Calculated properties

Compound; Space group; System; Method; Adsorption energy of NH3 by the try's functional [eV]
HfF4; C2/c; (110)-oriented surface; r2SCAN; -1.58
CaAl2O4; P21/m; (010)-oriented surface; r2SCAN; -0.90
RbCdHfF7; Cmcm; (010)-oriented surface; r2SCAN; -0.88